Simulation summary

formula  space group  case  functional  remark  surface energy [J/m2]
chalcopyrite copper indium diselenide(110)  I-42d  4.1 Å film  MS2  doubtful: it includes the strain energy of another functional's geometry  0.3